DFT results

According to r²SCAN+D3(BJ), AuCdSn2 (No. 187) (P-6m2 atomic arrangement with 50% mixed pairs) has a DOS within ~0.4 eV of EF of 0.429 states/eV per atom. According to GGA-PBEsol, klockmannite CuSe (No. 194) ((0001) biaxial strain, ε = +0.75%) has a DOS within ~0.4 eV of EF of 0.352 states/eV per atom.